pristine Σ9(221) Mo GB; PET-MAD (a learned potential, grain ang: 18, relaxed ang: 12); grain boundary formation energy 2.00 J/m²; excess volume 0.200 Å
second configuration of the Cu Σ5(310) GB; r2SCAN (our DFT code, on a learned potential's structure, coarse mesh); grain boundary formation energy 1.30 J/m²
Σ19(116) grain boundary in Ir (structure 2); PET-MAD (a learned potential); grain boundary formation energy 1.63 J/m²; excess volume 0.257 Å
a (10-12) grain boundary in Ru; LDA (Quantum ESPRESSO, on a learned potential's structure); grain boundary formation energy 1.10 J/m²